compound	space group	system	method	E_vac − E_CBM [eV]
In4GaSb5	I-4m2	(100) surface, 4.6 Å film	optB88-vdW	4.20